Computed values

Task: estimate the HSE06 result for interstitial-type O defect near the boundary of non-crystalline Al2O3 on non-crystalline InGaZnO4 (1.5 Å into the amorphous InGaZnO4 from interface 2, bonded to 1 In + 2 O at charge +2, bonded to 1 Al + 1 Ga + 1 In + 1 Zn at charge -2) (remark: one site in one model; the glass itself may hold the carrier; not converged with the cell's size; this method missed its lab check).
Answer: ε(+2/+1) − E_VBM, a-InGaZnO4 0.65 eV, CTL (+2/+1) depth below the a-InGaZnO4 CBM 1.98 eV, ε(+2/+1) − E_VBM, a-Al2O3 0.53 eV and CTL (+2/+1) depth below the a-Al2O3 CBM 4.91 eV

Q: What does HSE06-D3(BJ)//r²SCAN+rVV10 give for the reaction GeH2* → GeH* + H* (decomposition of an adsorbed fragment; the group's H moves to a surface Ge atom that is bonded to its site) bridging neighbouring atoms of two dimers in one row (Ge and Ge) on Ge(001)-(2×1), bare except at the reaction site (surface cell area 2.56 nm²) (remark: not checked against measurements; other bonds change too; the surface rearranged as it relaxed)?
A: The reaction energy is -0.52 eV.

Q: What does HSE06 give for interstitially incorporated C close to where the SiO2 film meets the 4H-SiC(1-100) substrate (a-SiO2, 0.6 Å from interface 2, bonding 1 O + 1 Si (charge +2) / 3 Si (charge -2)) (remark: one site in one model; one charge is only metastable; includes a wider rearrangement of the stack; its rebonding leaves an atom further out short of a bond; the defect moves or rebonds away from this site; this method missed its lab check; includes rebonding)?
A: The E_opt(-2 → -1) above E_V of 4H-SiC is 1.68 eV, the ionic relaxation energy in charge state -1 after a vertical transition from charge state -2 is 1.90 eV and the mass-weighted displacement ΔQ between charge states -1 and -2 is 12.0 amu^½ Å.

Q: What does r²SCAN give for C replacing Al complexed with Cl replacing O (CAl–ClO) in alpha-alumina (charge +1, C1 symmetry, local vibrational mode: the 2nd highest of 3)?
A: The mode kinetic energy fraction on the defect C is 0.63, the fraction of the mode's kinetic energy on one O atom 1.42 Å from the defect C atom is 0.13, the fraction of the mode's kinetic energy on one O atom 1.41 Å from the defect C atom is 0.09, the fraction of the mode's kinetic energy on one O atom 1.36 Å from the defect C atom is 0.02 and the angle between the c axis and the displacement of the defect C atom is 31 °.

Q: What does PBEsol on HSE06 geometries give for Hf replacing Si complexed with a N vacancy (HfSi–VN) in β-silicon nitride (charge -2, spin 1/2, on the N site with 3 Si at a mean 1.74 Å, about Cs symmetry, nucleus: Si with 4 N at 1.71 to 1.75 Å, 5.2 Å from the atom with the most spin, mean of 2 alike) (remark: the isotropic part lacks core polarization)?
A: The ²⁹Si Fermi contact term is -6.11 MHz and the anisotropic part b of the silicon-29 hyperfine interaction (where A∥ = a + 2b) is -0.45 MHz.

Task: estimate the HSE06-D3(BJ)//r²SCAN+rVV10 result for the etch step *Ga + *NH + HCl(g) + H2O(g) → *Ga-Cl + *NH-H + H2O(g) (HCl splitting its H-Cl bond over Ga and NH, with H2O as the proton's relay) on F/H-terminated GaN(10-10) (one F per surface Ga, one H per surface N) (0.99 nm² supercell) (remark: the product has a lower form).
Answer: computed band gap E_g of the thin slab after reaction (surface states included, any gas-phase product removed) 3.86 eV, highest occupied energy level of the slab relative to vacuum after the reaction step and removal of any gaseous product -8.88 eV and position of the slab's lowest empty electronic level after the step and loss of any gaseous product (vacuum level set to zero) -5.02 eV

Task: estimate the r²SCAN result for an O atom (bonded to 1 In and 3 Ga at 1.86 to 2.27 Å) in a-In-Ga-O (cation ratio In:Ga = 1:2) (non-defective cell, melt-quench realization 4) (remark: such values missed their lab check; a learned potential made the glass).
Answer: ¹⁷O quadrupolar coupling constant C_Q 3.14 MHz and electric field gradient asymmetry parameter 0.85

Q: What does RPBE//r²SCAN+rVV10 give for the reaction CH3* + H* → CH4(g) (recombinative desorption) at two bonded surface atoms (In-CH3 and P-H) on otherwise clean InP(111)A-2×2 (1.80 nm² cell) (remark: r2SCAN+rVV10 missed its lab check on barriers; a higher saddle may lie on the way)?
A: The ΔE‡ is 1.73 eV and the reverse activation energy from the adsorbed products is 2.28 eV.

Task: estimate the ωB97M-V//r²SCAN+rVV10 result for the etch reaction 1/2 Y2O3(s) + 3 Hacnac(g) → Y(acnac)3(g) + 1.5 H2O(g) (acnac = 4-iminopent-2-en-2-olate) of Y2O3 (bulk) (space group Ia-3) (remark: only r2SCAN+rVV10 has a lab check's verdict).
Answer: overall reaction energy per atom removed 0.72 eV

Task: estimate the ωB97M-V//ωB97X-D3(BJ) result for the WOF3···GeH3F product complex formed by gas-phase abstraction from WOF4 by GeH3 (multiplicity = 2) (remark: not checked against measurements; strong spin-orbit coupling is left out).
Answer: relative enthalpy at 298 K (vs. separated reactants) -87.5 kJ/mol

Q: What does r²SCAN+rVV10 give for the etch step *Ru + *Br → RuBr(g) (the Ru is an adatom, and takes Br from the terrace) on Ru(10-10) + 1.1 Br nm⁻² (terrace) (surface unit cell of 0.92 nm²) (remark: its electronic state is in doubt; r2SCAN+rVV10's magnetism here may be an artefact)?
A: The Ru-Br separation at the saddle point (bond formed in the reaction) is 3.42 Å, the Ru-Br separation at the saddle point (bond broken in the reaction) is 3.34 Å and the lower limit of the imaginary vibrational frequency at the transition state is 68 cm^-1.

Q: What does optB88-vdW//rev-vdW-DF2 give for CH2C(O)CHC(C)O/Rh(100) (remark: the same calculation in rev-vdW-DF2 missed its lab check)?
A: The formation energy referenced to gas-phase CH4, H2O and H2 is 5.13 eV.

Q: What does r²SCAN+rVV10 give for a C atom (in C2H4; bonded to 2 H and C, and to Si of the surface; one of 2 alike) of reacted C2H4 (inserted into a surface Si-Si bond) on Si(100)-(2×1) with every dimer capped by one NH2 and one H, the NH2 groups aligned on one side of the row (surface coverage 0.85 nm⁻²) (remark: other products may be lower)?
A: The C-H bond distance is 1.10 Å, the C-C bond distance is 1.53 Å, the C–Si bond length to the surface is 1.90 Å and the height h above the top non-H atom of the adsorbate-free slab is -0.1 Å.

Task: estimate the LDA on r²SCAN+rVV10 geometries result for a shorted capacitor of wurtzite Zn0.67Mg0.33O (0001) between Au(111) electrodes (8 cation planes thick, ordered alloy with zigzag chains of the rarer cation, fcc Au strained to fit the film, abrupt single-domain model) (remark: the same calculation in HSE06 missed its lab check; an electrode reconstructed; a band edge may be pinned at the Fermi level).
Answer: electron injection barrier at the electrode from which the polarization points away 0.77 eV, n-type Schottky barrier with polarisation pointing towards the interface 0.26 eV, hole injection barrier at the electrode from which the polarization points away 0.90 eV and hole barrier height for polarization directed toward the interface 1.42 eV

Task: estimate the PBEsol result for the step edge parallel to [-12-10] between (10-10) terraces of cobalt (Co) (space group No. 194) (single-layer height, without reconstruction) (remark: the same calculation in r2SCAN+rVV10 missed its lab check).
Answer: formation energy per unit step length extrapolated to the non-interacting step limit from terrace widths between 7.9 and 15.8 Å 130.0 meV/Å

Q: What does HSE06 give for F-decorated O vacancy near the interface of amorphous Al2O3 on amorphous SiO2 (at a depth of 0.5 Å in amorphous SiO2 from interface 1) (remark: one site in one model)?
A: The net spin moment, q = +1 is 0.00 Bohr magnetons, the d(F–Si), shortest bond of the F atom, q = +1 is 1.566 Å and the IAO charge of the F atom, charge state +1 is -0.49 e.

Task: estimate the optB86b-vdW on r²SCAN geometries result for Pd diffusion via vacancies in Ti2CN (space group No. 141) (ordered-alloy cell, substitutional defect at Ti as a complex with a Ti monovacancy) (remark: not checked against measurements; activation energies built on it missed their lab check).
Answer: 3D migration barrier 3.75 eV and E_saddle,max (solute hops) − E_min (solute–vacancy pair) 1.66 eV

Q: What does r²SCAN give for O on Sb's site at the Al core of the 30° Shockley partial in AlSb (space group F-43m) (Burgers vector 1/6⟨112⟩, line along ⟨110⟩, glide plane (111), core structure: glide set, with its core atoms paired along the line, one defect per 17.5 Å of line) (remark: not checked against measurements)?
A: The ε(+1/-1) − E_VBM in the bulk is 0.53 eV.

Q: What does ωB97M-V/SMD//B3LYP-D4 give for the wet-chemical oxidation of the Ge-Ge bond in a Ge(OH)3-GeH3 cluster representing germanium by aqueous ClO⁻ (oxidation by a one-step mechanism, 1 mol dm⁻³ etchant, 3 explicit water molecules added) (remark: this method missed its lab check)?
A: The electronic energy of the reactant complex relative to the isolated reactants is -52.0 kJ/mol, the electronic energy of the transition state relative to the separated reactants (2 Ge-O bonds form, Ge-Ge breaks and O-Cl breaks) is 4.6 kJ/mol and the electronic energy of the product complex relative to the isolated reactants is -421.2 kJ/mol.

Task: estimate the optB88-vdW//rev-vdW-DF2 result for the reaction I2* → 2 I* on Si-terminated MnP-type RhSi(011) (axes b < a < c) precovered with 8.8 Cl per nm² (1.58 nm² surface supercell) (remark: the same calculation in rev-vdW-DF2 missed its lab check on clean surfaces' barriers; the saddle has no imaginary mode on a rigid slab).
Answer: intrinsic activation energy of the surface step, from the adsorbed reactant 0.60 eV and activation energy of the reverse reaction from the separately adsorbed products 1.76 eV

Task: estimate the ωB97M-V/SMD//B3LYP-D4 result for the second transition state in the aqueous cleavage of the Ge-O bond of Ge(GeH3)(OH)2-OGeH3 (a cluster model of germanium's native oxide) by HCl (3 further explicit waters, etchant at 1 mol/L, its parts already together, associative path; at this point: Ge-O breaks).
Answer: Wiberg bond index of the Ge–O bond to the leaving group 0.08, q_IAO(central Ge) 1.16 e and leaving-oxygen IAO charge -0.82 e

Task: estimate the r²SCAN result for an O atom (bonded to 4 In; 3.61 Å from the defect) at interstitial H (charge -1; as a hydroxyl; nearest metals In at 2.4 Å, In at 2.7 Å, In at 2.8 Å, In at 2.8 Å and Zn at 3.2 Å) in a-In-Zn-O (cation ratio In:Zn = 5:1) (remark: not checked against measurements; a learned potential made the glass; it may ionize in a larger cell; metals trap two of the electrons, and in HSE06 such forms are almost never as stable as charge +1; includes a lasting rearrangement of the glass; without the cell's charged background, about 0.2 eV higher per unit of positive charge; with the core hole its sign may differ).
Answer: O 1s BE shift (initial state only) vs. mean O BE of the defect-free film 0.52 eV and initial-state ΔBE(O 1s) vs. the same atom without the defect 0.11 eV

Q: What does optB86b-vdW on r²SCAN geometries give for Y replacing Ti (YTi) in TiRu (space group No. 221) (rich limits from the elemental reference phases or the onset of spontaneous vacancy formation, neglecting secondary compound phases) (remark: not checked against measurements)?
A: The Y impurity formation energy in the Ru-rich limit, referenced to bulk Y is 0.17 eV and the Y impurity formation energy in the Ti-rich limit, referenced to bulk Y is 1.70 eV.

Task: estimate the r²SCAN+rVV10 result for parallel two-layer GaS with the top layer sliding from BccB to CaaC over an AbbA bottom layer (4 GPa out-of-plane compression, bottom-to-top site notation, anions capitalized) (remark: not checked against measurements).
Answer: energy per unit length of a shear soliton (FK model) 1.274 eV/nm, FK-model line energy of a tensile stacking boundary 2.059 eV/nm and Frenkel–Kontorova soliton width for a tensile wall 4.14 nm

Task: estimate the r²SCAN+rVV10 result for initially bare Mo(100), after adsorbing 15.2 Br per nm² (0.79 nm² cell) (remark: a rebuilt layer, which a real surface needn't reach; r2SCAN+rVV10's magnetism here may be an artefact).
Answer: number of back bonds broken in the simulation cell 13

Task: estimate the RPBE result for W/Al(100), single adatom at a close-packed step (remark: the same calculation in r2SCAN+rVV10 missed its lab check on barriers; a lower site may have been missed; the adatom is metastable, as it's lower once it enters or rearranges the surface; it may sink or react before it hops).
Answer: activation energy for adatom hopping along the foot of the step 0.422 eV, step-descent barrier by hopping, from the upper step edge 2.158 eV and step-descent barrier by exchange, from the upper step edge 0.003 eV

Task: estimate the RPBE//rev-vdW-DF2 result for Ir(acac)(CO)2* → Ir(CH3C(O)CC(CH3)O)(CO)2* + H* on Ir(211) with 6.6 preadsorbed CH3 per nm² (1.82 nm² cell, acac: acetylacetonate) (remark: the top lies below the separated reactants or products).
Answer: energy of the activated complex relative to the reactant in the gas phase 2.22 eV and ΔE_TS relative to the clean surface (gas-phase reference for both) 3.26 eV

Task: estimate the rev-vdW-DF2 result for SiH2Cl2* → SiHCl2* + H* on Cl-precovered Ni/Si-terminated NiSi(111) (6.9 Cl/nm²) (1.16 nm² surface supercell).
Answer: Si-H bond length in the transition state (breaking bond) 2.00 Å, imaginary frequency of the transition state (magnitude, rigid slab) 392 cm^-1, net charge on the adsorbate at the saddle point (Bader partitioning) -0.05 e and ZPE correction to the forward barrier -0.07 eV

Q: What does HSE06 give for Rh replacing Hf (RhHf) in ordered Hf0.5Zr0.5O2 (space group No. 7) (polar orthorhombic phase, Hf and Zr in alternate (001) planes, charge -2, spin 1/2, about C1 symmetry, nucleus: O with 1 Hf at 2.13 Å, 1 Rh at 2.13 Å and 2 Zr at 2.15 to 2.22 Å, 2.13 Å from the atom with the most spin)?
A: The p-orbital spin population in the atom's PAW sphere is 0.004 electrons.

Task: estimate the PBE0-D3(BJ)/SMD//B3LYP-D4 result for aqueous-phase Si–Br bond breaking induced by the OH⁻ ion in Si(SiH3)3–Br (model cluster for halogen-etched silicon) (reactants plus 6 explicit H2O, etchant conc. 1 M, direct non-adduct route) (remark: this method missed its lab check).
Answer: reactant-complex free energy at 25 °C, referenced to the free reactants 32.5 kJ/mol and ΔG_PC relative to isolated reactants (T = 25 °C) -80.6 kJ/mol

Task: estimate the r²SCAN result for Cu on Ga's site next to O on As's site in zinc-blende GaAs (space group F-43m) (charge -1, C3v symmetry, local vibrational mode: the only one, 2-fold degenerate).
Answer: Δω_harm (¹⁶O → ¹⁸O at the defect O) -21.1 cm^-1

Q: What does r²SCAN with a full core hole give for an O atom (of a hydroxyl; neighbours Ga at 1.88 Å (which has 4 O), In at 2.18 Å (6 O); H at 0.997 Å; 1.0 Å from the defect) at interstitial H (charge +1; as a hydroxyl; nearest metals Ga at 2.3 Å, In at 2.5 Å, In at 2.8 Å, In at 3.1 Å and Zn at 3.2 Å) in amorphous InGaZnO4 (cooled at 3 K/ps) (1 eV broadening, energy scale calibrated to ZnO's measured peak) (remark: not checked against measurements; a learned potential made the glass)?
A: The O K-edge XAS peak cross-section (1st of 2 peaks) is 0.67 Mb and the O K-edge XAS intensity at the top of peak 2 of 2 (as a cross section) is 1.47 Mb.